Relaxed structures from a DFT study of Ir on Ga's site in Ga2O3 (C2/m)

They can include metastable forms and reference structures, such as a clean host or a free molecule. Learned potentials proposed many of the starting structures, and made any amorphous part.

A periodic cell (Ga67IrO102, charge +2, net moment 2 μB), relaxed in HSE06:
170
Lattice="-3.3664 -4.563 -11.2802 -1.3865 -12.168 5.6401 -10.8923 6.084 -5.6401" pbc="T T T"
Ga -13.564 1.518 -15.26
O -13.104 -4.562 -13.48
O -13.11 -1.519 -13.485
O -13.097 1.524 -13.486
Ga -10.196 -3.047 -12.938
Ga -10.199 -0.018 -12.945
O -9.202 -1.527 -12.651
O -9.213 -4.569 -12.638
Ga -13.446 -6.078 -12.323
Ga -13.424 -3.042 -12.326
Ga -13.423 0.003 -12.329
O -11.545 -6.086 -11.63
O -5.412 -4.572 -11.644
O -11.539 -3.045 -11.639
O -11.538 0.003 -11.646
O -13.611 -7.605 -10.909
O -7.46 -6.093 -10.932
O -13.596 -4.567 -10.914
O -7.459 -3.049 -10.922
O -13.589 -1.52 -10.921
Ga -5.566 -6.087 -10.256
Ga -11.709 -10.651 -10.242
Ga -11.729 -7.602 -10.247
Ga -11.708 -4.556 -10.238
Ga -5.58 -3.059 -10.228
Ga -11.702 -1.521 -10.232
Ga -11.711 1.515 -10.231
O -9.807 -7.605 -9.873
O -3.662 -6.089 -9.904
O -9.788 -4.562 -9.88
O -9.789 -1.52 -9.908
O -9.784 1.523 -9.929
Ga -8.815 -9.124 -9.686
Ga -8.815 -6.086 -9.686
Ga -8.797 -3.035 -9.623
Ga -8.809 -0.001 -9.61
O -12.039 -12.165 -9.08
O -12.035 -9.119 -9.074
O -5.947 -7.609 -9.094
O -12.038 -6.089 -9.072
O -5.94 -4.586 -9.07
O -12.044 -3.043 -9.075
O -5.923 -1.539 -9.069
O -12.038 0.001 -9.075
O -12.028 3.042 -9.08
O -8.34 -12.181 -7.85
O -8.419 -9.102 -7.832
O -8.421 -6.106 -7.83
O -8.342 -3.028 -7.842
O -8.341 0.014 -7.842
Ga -5.38 -7.606 -7.369
Ga -5.454 -13.687 -7.299
Ga -5.45 -10.648 -7.304
Ga -11.636 -9.177 -7.308
Ga -11.639 -6.033 -7.305
Ga -5.456 -4.567 -7.302
Ga -11.597 -3.023 -7.299
Ga -5.463 -1.528 -7.294
Ga -11.585 0.008 -7.298
Ga -11.584 3.047 -7.3
O -4.471 -12.164 -7.004
O -10.594 -10.652 -7.018
O -4.462 -9.128 -6.997
O -10.582 -7.604 -7
O -4.462 -6.083 -7
O -10.601 -4.556 -7.012
O -4.476 -3.05 -7.004
O -10.596 -1.514 -7.006
O -10.593 1.528 -7.014
O -10.593 4.568 -7.023
Ga -8.679 -13.72 -6.695
Ga -8.698 -10.734 -6.661
Ga -8.706 -4.475 -6.656
Ga -2.561 -3.042 -6.69
Ga -8.688 -1.49 -6.684
Ga -8.685 1.53 -6.678
Ir -8.701 -7.604 -6.639
O -6.846 -7.603 -6.1
O -6.8 -13.686 -6.001
O -6.812 -10.608 -6.008
O -12.932 -9.117 -6.006
O -12.937 -6.095 -6.004
O -6.816 -4.603 -6.004
O -6.805 -1.529 -5.995
O -6.8 1.525 -5.997
O -8.846 -12.166 -5.27
O -8.87 -9.113 -5.316
O -8.873 -6.095 -5.314
O -2.701 -4.56 -5.282
O -8.854 -3.043 -5.263
O -2.716 -1.525 -5.279
O -8.851 0.005 -5.272
O -8.844 3.05 -5.28
Ga -6.958 -12.202 -4.58
Ga -13.118 -7.603 -4.589
Ga -6.961 -3.013 -4.58
Ga -6.965 0.011 -4.582
Ga -6.952 3.042 -4.592
Ga -6.911 -9.187 -4.544
Ga -6.913 -6.029 -4.546
O -5.057 -15.219 -4.266
O -5.054 -12.167 -4.269
O -5.028 -9.128 -4.284
O -11.175 -7.601 -4.317
O -5.029 -6.092 -4.286
O -11.179 -4.555 -4.285
O -5.054 -3.052 -4.269
O -11.192 -1.511 -4.263
O -5.052 -0.003 -4.272
O -11.188 1.527 -4.261
Ga -4.072 -13.696 -3.979
Ga -4.043 -10.66 -3.98
Ga -4.028 -7.61 -3.984
Ga -4.042 -4.561 -3.99
Ga -10.208 -3.027 -3.963
Ga -4.068 -1.524 -3.989
Ga -10.197 0.006 -3.975
Ga -10.185 3.042 -3.985
Ga -10.23 -9.121 -3.95
Ga -10.236 -6.077 -3.948
O -7.28 -7.607 -3.493
O -7.318 -10.665 -3.43
O -7.318 -4.55 -3.429
O -7.304 -1.513 -3.426
O -7.297 1.528 -3.429
O -3.604 -13.693 -2.206
O -3.591 -10.656 -2.206
O -9.717 -9.114 -2.207
O -3.592 -7.613 -2.21
O -9.721 -6.08 -2.204
O -3.596 -4.572 -2.216
O -9.738 -3.039 -2.194
O -3.594 -1.528 -2.218
O -3.587 1.508 -2.216
Ga -6.845 -7.608 -1.68
Ga -6.844 -4.558 -1.65
Ga -6.841 -1.52 -1.655
Ga -6.846 -10.655 -1.646
O -5.86 -12.175 -1.375
O -5.855 -9.128 -1.406
O -5.857 -6.086 -1.396
O -11.99 -4.561 -1.374
O -5.853 -3.043 -1.357
Ga -3.936 -9.132 -1.051
Ga -3.934 -6.095 -1.062
Ga -3.927 -3.048 -1.075
Ga -3.931 -0.008 -1.064
Ga -3.95 -12.173 -1.049
Ga -10.072 -7.599 -1.031
Ga -10.082 -4.557 -1.036
O -2.045 -9.129 -0.363
O -8.177 -7.597 -0.373
O -2.043 -6.081 -0.365
O -8.182 -4.56 -0.352
O -2.043 -3.044 -0.372
O -4.096 -4.564 0.344
O -4.099 -10.653 0.355
O -4.098 -7.605 0.351
O -10.235 -6.08 0.366
Ga -2.216 -10.635 1.05
Ga -2.212 -7.599 1.047
Ga -2.198 -4.57 1.022
O -6.425 -9.129 1.36
O -6.421 -6.085 1.385
Ga -5.444 -10.654 1.652
Ga -5.434 -7.616 1.65
O -2.526 -12.165 2.201
O -2.546 -9.12 2.205
O -2.571 -6.069 2.208
Ga -2.086 -12.165 3.982

A periodic cell (Ga67IrO102, charge +1, net moment 1 μB), relaxed in HSE06:
170
Lattice="-3.3664 -4.563 -11.2802 -1.3865 -12.168 5.6401 -10.8923 6.084 -5.6401" pbc="T T T"
Ga -13.563 1.519 -15.259
O -13.105 -4.561 -13.483
O -13.109 -1.52 -13.484
O -13.101 1.522 -13.484
Ga -10.201 -3.048 -12.941
Ga -10.203 -0.015 -12.943
O -9.209 -1.529 -12.653
O -9.214 -4.568 -12.645
Ga -13.442 -6.081 -12.326
Ga -13.433 -3.042 -12.326
Ga -13.433 0.001 -12.327
O -11.548 -6.086 -11.64
O -5.411 -4.568 -11.642
O -11.544 -3.044 -11.643
O -11.545 0 -11.645
O -13.606 -7.605 -10.914
O -7.464 -6.088 -10.919
O -13.598 -4.564 -10.916
O -7.461 -3.046 -10.919
O -13.595 -1.52 -10.918
Ga -11.712 -10.653 -10.241
Ga -11.72 -7.605 -10.243
Ga -5.571 -6.084 -10.241
Ga -11.709 -4.558 -10.239
Ga -5.574 -3.049 -10.231
Ga -11.706 -1.52 -10.234
Ga -11.71 1.518 -10.234
O -9.804 -7.607 -9.889
O -3.66 -6.086 -9.906
O -9.793 -4.562 -9.897
O -9.793 -1.519 -9.912
O -9.789 1.521 -9.92
Ga -8.816 -9.129 -9.643
Ga -8.816 -6.087 -9.647
Ga -8.805 -3.037 -9.625
Ga -8.806 -0.001 -9.619
O -12.047 -12.17 -9.078
O -12.048 -9.127 -9.081
O -5.929 -7.606 -9.08
O -12.046 -6.085 -9.077
O -5.922 -4.572 -9.071
O -12.047 -3.041 -9.076
O -5.914 -1.527 -9.074
O -12.045 0.002 -9.076
O -12.033 3.044 -9.079
O -8.343 -12.186 -7.853
O -8.371 -9.146 -7.843
O -8.378 -6.073 -7.837
O -8.345 -3.025 -7.848
O -8.346 0.011 -7.846
Ga -5.451 -13.689 -7.3
Ga -5.45 -10.648 -7.3
Ga -11.617 -9.165 -7.313
Ga -5.419 -7.606 -7.33
Ga -11.62 -6.049 -7.307
Ga -5.451 -4.562 -7.3
Ga -11.595 -3.029 -7.3
Ga -5.456 -1.523 -7.299
Ga -11.591 0.006 -7.299
Ga -11.591 3.045 -7.298
O -4.465 -12.167 -7.007
O -10.6 -10.658 -7.014
O -4.465 -9.126 -7
O -10.612 -7.608 -7.029
O -4.465 -6.083 -7.001
O -10.603 -4.555 -7.012
O -4.467 -3.043 -7.008
O -10.601 -1.514 -7.01
O -10.6 1.526 -7.012
O -10.599 4.565 -7.019
Ga -8.682 -13.71 -6.691
Ga -8.687 -10.703 -6.687
Ga -8.693 -4.503 -6.676
Ga -2.553 -3.041 -6.687
Ga -8.688 -1.5 -6.686
Ga -8.689 1.526 -6.681
Ir -8.707 -7.6 -6.617
O -6.797 -13.69 -6.003
O -6.798 -10.637 -5.999
O -12.932 -9.122 -6.007
O -6.809 -7.598 -6.021
O -12.936 -6.088 -6.004
O -6.799 -4.569 -6.001
O -6.8 -1.521 -6.002
O -6.799 1.523 -6.001
O -8.847 -12.168 -5.278
O -8.855 -9.134 -5.291
O -8.855 -6.062 -5.285
O -2.704 -4.56 -5.278
O -8.851 -3.038 -5.273
O -2.711 -1.522 -5.276
O -8.851 0.004 -5.275
O -8.849 3.045 -5.278
Ga -6.955 -12.184 -4.591
Ga -6.922 -9.161 -4.561
Ga -13.106 -7.603 -4.594
Ga -6.924 -6.052 -4.563
Ga -6.955 -3.027 -4.591
Ga -6.961 0.004 -4.59
Ga -6.957 3.039 -4.593
O -5.048 -15.214 -4.268
O -5.045 -12.168 -4.267
O -5.029 -9.127 -4.271
O -11.17 -7.601 -4.306
O -5.029 -6.087 -4.272
O -11.181 -4.555 -4.277
O -5.045 -3.046 -4.267
O -11.186 -1.515 -4.268
O -5.047 -0.003 -4.271
O -11.187 1.525 -4.264
Ga -4.061 -13.693 -3.979
Ga -4.043 -10.655 -3.978
Ga -10.217 -9.125 -3.96
Ga -4.035 -7.607 -3.977
Ga -10.219 -6.074 -3.959
Ga -4.044 -4.559 -3.981
Ga -10.199 -3.032 -3.974
Ga -4.059 -1.522 -3.982
Ga -10.197 0.005 -3.979
Ga -10.192 3.043 -3.982
O -7.288 -7.607 -3.459
O -7.306 -10.656 -3.431
O -7.303 -4.554 -3.431
O -7.299 -1.519 -3.433
O -7.298 1.521 -3.433
O -3.598 -13.69 -2.204
O -3.591 -10.651 -2.203
O -9.729 -9.119 -2.204
O -3.591 -7.608 -2.203
O -9.731 -6.082 -2.202
O -3.594 -4.566 -2.206
O -9.737 -3.04 -2.201
O -3.594 -1.526 -2.208
O -3.591 1.51 -2.21
Ga -6.841 -10.651 -1.651
Ga -6.841 -7.607 -1.667
Ga -6.839 -4.561 -1.653
Ga -6.839 -1.522 -1.659
O -5.853 -12.17 -1.372
O -5.851 -9.127 -1.387
O -5.853 -6.085 -1.383
O -11.989 -4.563 -1.372
O -5.851 -3.043 -1.362
Ga -3.933 -3.045 -1.054
Ga -3.933 -0.006 -1.053
Ga -3.942 -12.17 -1.046
Ga -3.935 -9.129 -1.047
Ga -10.076 -7.602 -1.036
Ga -3.935 -6.088 -1.05
Ga -10.078 -4.559 -1.041
O -2.044 -9.126 -0.363
O -8.182 -7.603 -0.368
O -2.044 -6.081 -0.363
O -8.184 -4.562 -0.36
O -2.045 -3.042 -0.364
O -4.097 -10.65 0.361
O -4.097 -7.606 0.358
O -10.237 -6.085 0.364
O -4.1 -4.564 0.359
Ga -2.211 -10.64 1.049
Ga -2.208 -7.602 1.048
Ga -2.206 -4.566 1.039
O -6.43 -9.132 1.364
O -6.429 -6.09 1.372
Ga -5.443 -10.652 1.657
Ga -5.441 -7.614 1.651
O -2.529 -12.167 2.202
O -2.543 -9.123 2.205
O -2.553 -6.079 2.208
Ga -2.087 -12.167 3.983

A periodic cell (Ga67IrO102), relaxed in HSE06:
170
Lattice="-3.3664 -4.563 -11.2802 -1.3865 -12.168 5.6401 -10.8923 6.084 -5.6401" pbc="T T T"
Ga -13.56 1.518 -15.26
O -13.102 -4.564 -13.489
O -13.106 -1.522 -13.487
O -13.102 1.519 -13.485
Ga -10.205 -3.047 -12.942
Ga -10.208 -0.009 -12.943
O -9.215 -4.565 -12.652
O -9.216 -1.528 -12.652
Ga -13.438 -6.086 -12.33
Ga -13.44 -3.044 -12.33
Ga -13.44 -0.001 -12.327
O -11.549 -6.086 -11.65
O -5.41 -4.565 -11.642
O -11.55 -3.042 -11.648
O -11.552 -0.004 -11.645
O -13.602 -7.608 -10.921
O -7.467 -6.083 -10.91
O -13.602 -4.561 -10.924
O -7.462 -3.044 -10.915
O -13.602 -1.52 -10.919
Ga -11.715 -10.654 -10.24
Ga -11.715 -7.606 -10.231
Ga -5.575 -6.083 -10.232
Ga -11.713 -4.558 -10.243
Ga -5.567 -3.043 -10.233
Ga -11.712 -1.518 -10.237
Ga -11.712 1.522 -10.237
O -9.799 -7.606 -9.907
O -3.658 -6.086 -9.91
O -9.801 -4.56 -9.914
O -9.799 -1.519 -9.913
O -9.797 1.519 -9.911
Ga -8.817 -9.128 -9.61
Ga -8.817 -6.084 -9.612
Ga -8.812 -3.04 -9.623
Ga -8.809 -0.001 -9.621
O -12.054 -12.175 -9.078
O -12.069 -9.138 -9.091
O -5.914 -7.605 -9.075
O -12.069 -6.072 -9.092
O -5.904 -4.561 -9.074
O -12.054 -3.036 -9.08
O -5.903 -1.522 -9.076
O -12.052 0.004 -9.077
O -12.041 3.046 -9.078
O -8.349 -12.19 -7.847
O -8.344 -9.186 -7.843
O -8.345 -6.025 -7.844
O -8.35 -3.02 -7.849
O -8.351 0.008 -7.847
Ga -5.449 -13.691 -7.3
Ga -5.45 -10.651 -7.298
Ga -11.607 -9.144 -7.316
Ga -5.441 -7.605 -7.309
Ga -11.608 -6.066 -7.317
Ga -5.45 -4.561 -7.298
Ga -11.598 -3.033 -7.303
Ga -5.448 -1.521 -7.3
Ga -11.596 0.005 -7.301
Ga -11.596 3.043 -7.299
O -10.658 -7.605 -7.083
O -4.459 -12.172 -7.013
O -10.611 -10.657 -7.011
O -4.461 -9.129 -7.013
O -4.461 -6.082 -7.011
O -10.612 -4.552 -7.013
O -4.46 -3.04 -7.011
O -10.606 -1.514 -7.013
O -10.606 1.524 -7.011
O -10.604 4.562 -7.016
Ga -8.687 -13.704 -6.684
Ga -8.689 -10.684 -6.684
Ga -8.69 -4.526 -6.686
Ga -2.549 -3.043 -6.685
Ga -8.69 -1.507 -6.686
Ga -8.691 1.525 -6.686
Ir -8.68 -7.605 -6.597
O -6.793 -13.696 -6.003
O -6.782 -10.664 -5.993
O -12.94 -9.132 -6.004
O -6.749 -7.605 -5.969
O -12.939 -6.078 -6.003
O -6.783 -4.547 -5.995
O -6.795 -1.514 -6.005
O -6.797 1.522 -6.003
O -8.847 -12.179 -5.275
O -8.832 -9.178 -5.263
O -8.832 -6.032 -5.264
O -2.709 -4.562 -5.276
O -8.849 -3.031 -5.278
O -2.707 -1.519 -5.274
O -8.851 0.003 -5.278
O -8.852 3.04 -5.278
Ga -6.947 -12.173 -4.595
Ga -6.932 -9.142 -4.571
Ga -13.093 -7.604 -4.602
Ga -6.933 -6.068 -4.572
Ga -6.949 -3.037 -4.597
Ga -6.957 0 -4.595
Ga -6.961 3.038 -4.594
O -5.039 -15.212 -4.269
O -5.033 -12.172 -4.265
O -5.027 -9.129 -4.257
O -11.168 -7.605 -4.297
O -5.028 -6.081 -4.258
O -11.182 -4.56 -4.272
O -5.036 -3.039 -4.265
O -11.183 -1.52 -4.273
O -5.042 0 -4.268
O -11.186 1.521 -4.27
Ga -4.048 -13.694 -3.978
Ga -4.041 -10.654 -3.976
Ga -10.2 -9.129 -3.977
Ga -4.042 -7.605 -3.974
Ga -10.2 -6.08 -3.978
Ga -4.045 -4.557 -3.973
Ga -10.195 -3.039 -3.982
Ga -4.05 -1.518 -3.976
Ga -10.197 0.001 -3.982
Ga -10.197 3.041 -3.982
O -7.287 -10.657 -3.426
O -7.296 -7.605 -3.433
O -7.288 -4.553 -3.428
O -7.293 -1.521 -3.438
O -7.298 1.518 -3.436
O -3.593 -13.69 -2.202
O -3.593 -10.648 -2.199
O -9.739 -9.124 -2.206
O -3.593 -7.604 -2.198
O -9.738 -6.086 -2.207
O -3.594 -4.56 -2.197
O -9.736 -3.044 -2.209
O -3.594 -1.523 -2.2
O -3.595 1.512 -2.204
Ga -6.834 -10.649 -1.651
Ga -6.839 -7.605 -1.657
Ga -6.835 -4.56 -1.652
Ga -6.837 -1.522 -1.662
O -5.846 -12.169 -1.365
O -5.849 -9.125 -1.37
O -5.849 -6.084 -1.371
O -11.988 -4.566 -1.372
O -5.847 -3.04 -1.366
Ga -3.934 -12.169 -1.043
Ga -3.935 -9.125 -1.042
Ga -10.078 -7.604 -1.045
Ga -3.936 -6.083 -1.04
Ga -10.074 -4.563 -1.048
Ga -3.936 -3.041 -1.038
Ga -3.936 -0.005 -1.042
O -2.046 -9.121 -0.362
O -8.185 -7.608 -0.365
O -2.046 -6.081 -0.361
O -8.184 -4.565 -0.367
O -2.045 -3.041 -0.36
O -4.098 -10.645 0.367
O -4.099 -7.604 0.367
O -10.24 -6.091 0.358
O -4.102 -4.563 0.371
Ga -2.206 -10.646 1.045
Ga -2.207 -7.606 1.048
Ga -2.21 -4.565 1.049
O -6.433 -9.13 1.37
O -6.435 -6.089 1.368
Ga -5.442 -10.647 1.662
Ga -5.446 -7.608 1.659
O -2.533 -12.171 2.202
O -2.541 -9.128 2.205
O -2.54 -6.087 2.207
Ga -2.086 -12.169 3.98

A periodic cell (Ga67IrO102, charge +2, net moment 2 μB), relaxed in DD-r2SCAN (26.5% exact exchange):
170
Lattice="-3.3153 -4.5262 -11.2031 -1.3831 -12.0698 5.6015 -10.7797 6.0349 -5.6015" pbc="T T T"
Ga -13.405 1.506 -15.154
O -12.949 -4.524 -13.388
O -12.956 -1.506 -13.392
O -12.94 1.514 -13.393
Ga -10.086 -0.017 -12.855
Ga -10.082 -3.022 -12.85
O -9.102 -4.532 -12.555
O -9.091 -1.515 -12.567
Ga -13.296 -6.029 -12.237
Ga -13.274 -3.017 -12.24
Ga -13.273 0.004 -12.243
O -5.338 -4.534 -11.559
O -11.407 -3.02 -11.555
O -11.406 0.004 -11.562
O -11.413 -6.037 -11.547
O -7.373 -6.044 -10.86
O -7.373 -3.025 -10.85
O -13.466 -7.543 -10.838
O -13.451 -4.529 -10.842
O -13.445 -1.507 -10.849
Ga -11.583 -10.565 -10.171
Ga -11.6 -7.54 -10.177
Ga -5.499 -6.037 -10.184
Ga -11.581 -4.518 -10.169
Ga -5.511 -3.034 -10.158
Ga -11.576 -1.508 -10.162
Ga -11.584 1.504 -10.159
O -9.677 1.511 -9.857
O -9.698 -7.544 -9.8
O -3.613 -6.039 -9.831
O -9.682 -4.524 -9.811
O -9.682 -1.507 -9.837
Ga -8.711 -9.052 -9.618
Ga -8.711 -6.035 -9.619
Ga -8.693 -3.009 -9.557
Ga -8.704 -0.001 -9.544
O -11.918 -12.066 -9.016
O -11.914 -9.045 -9.013
O -5.885 -7.547 -9.027
O -11.917 -6.039 -9.011
O -5.877 -4.549 -9.006
O -11.923 -3.017 -9.011
O -5.86 -1.526 -9.007
O -11.918 0.001 -9.011
O -11.906 3.018 -9.016
O -8.241 -12.084 -7.797
O -8.315 -9.033 -7.781
O -8.318 -6.05 -7.78
O -8.243 -3.001 -7.789
O -8.241 0.015 -7.788
Ga -5.39 -10.562 -7.253
Ga -11.523 -9.103 -7.259
Ga -5.318 -7.544 -7.315
Ga -11.526 -5.982 -7.257
Ga -5.396 -4.528 -7.251
Ga -5.394 -13.577 -7.249
Ga -11.48 -2.998 -7.249
Ga -5.404 -1.515 -7.245
Ga -11.469 0.008 -7.247
Ga -11.468 3.022 -7.248
O -4.414 -12.066 -6.958
O -10.481 -10.564 -6.972
O -4.405 -9.055 -6.951
O -10.475 -7.542 -6.958
O -4.404 -6.031 -6.953
O -10.488 -4.52 -6.966
O -4.419 -3.023 -6.958
O -10.483 -1.501 -6.96
O -10.48 1.516 -6.967
O -10.479 4.532 -6.977
Ga -8.583 -13.61 -6.648
Ga -8.603 -10.649 -6.617
Ir -8.608 -7.542 -6.596
Ga -8.611 -4.437 -6.613
Ga -2.524 -3.016 -6.641
Ga -8.593 -1.477 -6.637
Ga -8.59 1.518 -6.63
O -6.764 -7.541 -6.051
O -6.723 -13.576 -5.956
O -6.736 -10.523 -5.962
O -12.798 -9.042 -5.959
O -12.803 -6.045 -5.957
O -6.74 -4.563 -5.959
O -6.729 -1.515 -5.95
O -6.724 1.513 -5.951
O -8.778 -9.044 -5.278
O -8.782 -6.041 -5.276
O -8.756 -12.069 -5.238
O -2.669 -4.522 -5.248
O -8.765 -3.016 -5.231
O -2.684 -1.512 -5.245
O -8.762 0.006 -5.239
O -8.755 3.026 -5.246
Ga -12.985 -7.541 -4.557
Ga -6.893 0.011 -4.551
Ga -6.881 3.018 -4.56
Ga -6.887 -12.103 -4.549
Ga -6.842 -9.112 -4.512
Ga -6.844 -5.98 -4.514
Ga -6.89 -2.988 -4.55
O -4.976 -9.054 -4.251
O -11.061 -7.538 -4.285
O -4.977 -6.043 -4.254
O -11.068 -4.516 -4.251
O -5.004 -15.096 -4.233
O -5.001 -12.068 -4.236
O -5.002 -3.028 -4.237
O -11.082 -1.497 -4.23
O -4.999 -0.003 -4.24
O -11.078 1.516 -4.227
Ga -4.021 -13.584 -3.951
Ga -3.992 -10.572 -3.951
Ga -3.979 -7.548 -3.955
Ga -3.993 -4.524 -3.962
Ga -4.018 -1.512 -3.961
Ga -10.077 3.019 -3.956
Ga -10.121 -9.048 -3.92
Ga -10.127 -6.025 -3.918
Ga -10.099 -3.001 -3.935
Ga -10.089 0.008 -3.946
O -7.215 -7.545 -3.467
O -7.252 -10.579 -3.405
O -7.251 -4.512 -3.405
O -7.238 -1.5 -3.402
O -7.232 1.516 -3.404
O -3.556 -13.581 -2.19
O -3.544 -10.57 -2.19
O -9.613 -9.04 -2.189
O -3.547 -7.551 -2.194
O -9.617 -6.03 -2.187
O -3.55 -4.535 -2.2
O -9.634 -3.014 -2.179
O -3.548 -1.515 -2.203
O -3.541 1.495 -2.2
Ga -6.784 -7.546 -1.669
Ga -6.784 -10.569 -1.635
Ga -6.781 -4.52 -1.639
Ga -6.778 -1.507 -1.645
O -5.8 -12.076 -1.368
O -5.796 -9.054 -1.399
O -5.798 -6.037 -1.389
O -11.871 -4.524 -1.367
O -5.793 -3.018 -1.349
Ga -3.894 -6.045 -1.054
Ga -3.887 -3.023 -1.065
Ga -3.89 -0.008 -1.055
Ga -3.91 -12.074 -1.039
Ga -3.896 -9.058 -1.043
Ga -9.974 -7.537 -1.022
Ga -9.983 -4.519 -1.028
O -2.023 -9.055 -0.356
O -8.096 -7.536 -0.365
O -2.022 -6.032 -0.358
O -2.021 -3.019 -0.363
O -8.101 -4.523 -0.345
O -4.063 -7.543 0.346
O -4.061 -4.527 0.339
O -4.064 -10.566 0.351
O -10.142 -6.031 0.361
Ga -2.198 -10.549 1.043
Ga -2.195 -7.537 1.04
Ga -2.183 -4.532 1.017
O -6.369 -9.057 1.354
O -6.366 -6.037 1.379
Ga -5.391 -10.569 1.642
Ga -5.382 -7.555 1.639
O -2.513 -12.066 2.187
O -2.534 -9.045 2.191
O -2.56 -6.02 2.195
Ga -2.078 -12.067 3.956

A periodic cell (Ga67IrO102, charge +1, net moment 1 μB), relaxed in DD-r2SCAN (26.5% exact exchange):
170
Lattice="-3.3153 -4.5262 -11.2031 -1.3831 -12.0698 5.6015 -10.7797 6.0349 -5.6015" pbc="T T T"
Ga -13.403 1.508 -15.154
O -12.949 -4.525 -13.391
O -12.954 -1.508 -13.392
O -12.945 1.511 -13.392
Ga -10.087 -3.023 -12.852
Ga -10.09 -0.016 -12.855
O -9.104 -4.531 -12.561
O -9.098 -1.517 -12.568
Ga -13.293 -6.032 -12.241
Ga -13.283 -3.018 -12.241
Ga -13.282 0.002 -12.241
O -11.416 -6.037 -11.556
O -5.338 -4.531 -11.558
O -11.413 -3.019 -11.559
O -11.413 0 -11.561
O -13.463 -7.543 -10.843
O -7.377 -6.039 -10.848
O -13.454 -4.527 -10.845
O -7.374 -3.022 -10.848
O -13.45 -1.508 -10.847
Ga -11.587 -10.568 -10.172
Ga -11.594 -7.544 -10.172
Ga -5.502 -6.035 -10.17
Ga -11.583 -4.521 -10.169
Ga -5.506 -3.025 -10.16
Ga -11.58 -1.507 -10.164
Ga -11.583 1.507 -10.164
O -9.696 -7.547 -9.817
O -3.611 -6.036 -9.834
O -9.686 -4.525 -9.826
O -9.686 -1.506 -9.841
O -9.682 1.51 -9.849
Ga -8.713 -9.059 -9.578
Ga -8.712 -6.038 -9.584
Ga -8.7 -3.013 -9.558
Ga -8.701 -0.001 -9.552
O -11.927 -12.073 -9.015
O -11.931 -9.056 -9.022
O -5.867 -7.543 -9.015
O -11.927 -6.035 -9.015
O -5.86 -4.535 -9.008
O -11.925 -3.016 -9.013
O -5.851 -1.515 -9.011
O -11.923 0.002 -9.013
O -11.91 3.02 -9.016
O -8.243 -12.09 -7.801
O -8.27 -9.083 -7.796
O -8.279 -6.021 -7.784
O -8.247 -3 -7.794
O -8.247 0.011 -7.792
Ga -5.392 -10.563 -7.25
Ga -11.504 -9.092 -7.266
Ga -5.355 -7.545 -7.279
Ga -11.507 -6.002 -7.256
Ga -5.392 -13.578 -7.25
Ga -5.391 -4.524 -7.249
Ga -11.478 -3.005 -7.25
Ga -5.397 -1.51 -7.249
Ga -11.475 0.006 -7.249
Ga -11.475 3.02 -7.248
O -4.409 -12.069 -6.962
O -10.488 -10.571 -6.969
O -4.406 -9.054 -6.955
O -10.509 -7.548 -6.989
O -4.406 -6.032 -6.956
O -10.49 -4.52 -6.966
O -4.41 -3.017 -6.963
O -10.487 -1.502 -6.964
O -10.487 1.513 -6.966
O -10.485 4.528 -6.973
Ga -8.588 -13.6 -6.644
Ga -8.593 -10.617 -6.644
Ir -8.61 -7.536 -6.575
Ga -8.6 -4.463 -6.626
Ga -2.516 -3.016 -6.64
Ga -8.594 -1.487 -6.639
Ga -8.594 1.514 -6.634
O -6.72 -13.58 -5.957
O -6.722 -10.55 -5.954
O -12.798 -9.049 -5.961
O -6.724 -7.533 -5.975
O -12.803 -6.037 -5.957
O -6.723 -4.531 -5.957
O -6.724 -1.508 -5.956
O -6.723 1.51 -5.955
O -8.765 -9.062 -5.257
O -8.757 -12.07 -5.246
O -8.763 -6.002 -5.245
O -2.672 -4.523 -5.245
O -8.762 -3.011 -5.239
O -2.679 -1.51 -5.243
O -8.762 0.005 -5.242
O -8.76 3.02 -5.245
Ga -6.884 -12.085 -4.56
Ga -12.974 -7.541 -4.563
Ga -6.883 -3.002 -4.559
Ga -6.889 0.004 -4.558
Ga -6.886 3.014 -4.562
Ga -6.851 -9.087 -4.529
Ga -6.854 -6.001 -4.532
O -11.057 -7.538 -4.274
O -4.996 -15.091 -4.234
O -4.993 -12.069 -4.234
O -4.976 -9.053 -4.239
O -4.977 -6.037 -4.239
O -11.072 -4.515 -4.243
O -4.992 -3.021 -4.235
O -11.077 -1.501 -4.236
O -4.995 -0.003 -4.238
O -11.078 1.514 -4.231
Ga -4.012 -13.582 -3.95
Ga -3.994 -4.522 -3.953
Ga -4.009 -1.509 -3.954
Ga -10.084 3.019 -3.953
Ga -3.993 -10.569 -3.949
Ga -10.108 -9.051 -3.931
Ga -3.985 -7.545 -3.949
Ga -10.111 -6.022 -3.93
Ga -10.092 -3.005 -3.945
Ga -10.09 0.006 -3.95
O -7.241 -10.57 -3.406
O -7.223 -7.546 -3.436
O -7.235 -4.516 -3.406
O -7.232 -1.505 -3.409
O -7.232 1.509 -3.409
O -3.552 -13.578 -2.189
O -3.546 -10.565 -2.187
O -9.626 -9.045 -2.188
O -3.545 -7.546 -2.188
O -9.627 -6.032 -2.187
O -3.548 -4.529 -2.191
O -9.634 -3.015 -2.186
O -3.548 -1.513 -2.193
O -3.545 1.497 -2.195
Ga -6.78 -7.545 -1.657
Ga -6.779 -10.564 -1.639
Ga -6.777 -4.523 -1.642
Ga -6.777 -1.51 -1.648
O -5.794 -12.072 -1.365
O -5.792 -9.053 -1.381
O -5.793 -6.036 -1.378
O -11.872 -4.526 -1.365
O -5.791 -3.017 -1.354
Ga -3.902 -12.071 -1.037
Ga -3.895 -9.054 -1.039
Ga -9.978 -7.54 -1.028
Ga -3.895 -6.038 -1.042
Ga -9.98 -4.521 -1.033
Ga -3.892 -3.021 -1.046
Ga -3.893 -0.006 -1.044
O -2.022 -9.052 -0.356
O -8.102 -7.542 -0.362
O -2.023 -6.032 -0.356
O -8.104 -4.525 -0.354
O -2.023 -3.018 -0.356
O -4.063 -10.563 0.356
O -4.063 -7.544 0.352
O -10.145 -6.036 0.357
O -4.065 -4.528 0.353
Ga -2.195 -10.553 1.042
Ga -2.192 -7.54 1.04
Ga -2.19 -4.529 1.032
O -6.375 -9.059 1.357
O -6.375 -6.043 1.363
Ga -5.391 -10.566 1.647
Ga -5.389 -7.554 1.64
O -2.517 -12.069 2.189
O -2.532 -9.049 2.191
O -2.541 -6.03 2.193
Ga -2.079 -12.068 3.956
